Simulation summary

antimony telluride (Sb2Te3) (Pnma, orthorhombic); PBE+D3(BJ); lattice constant a 12.45 Å; lattice constant b 4.209 Å; lattice constant c 12.00 Å; density 6.617 g/cm³; mean distance to the nearest neighbour 2.902 Å; mean spacing of the layers 6.225 Å; vs experiment: Sb2Te3 (R-3m): density = 6.5 g/cm³ (300 K)